DFT results

Task: estimate the rev-vdW-DF2 result for CH3C(CH)NCCHN adsorbed on Co/Si-terminated CoSi2(110).
Answer: nearest surface Si distance from adsorbate C 1.89 angstrom, nearest surface Co distance from adsorbate C 2.00 angstrom, nearest surface Si distance from adsorbate N 1.81 angstrom, longest C-C bond length in the adsorbate 1.50 angstrom and longest carbon-nitrogen bond length in the adsorbate 1.40 angstrom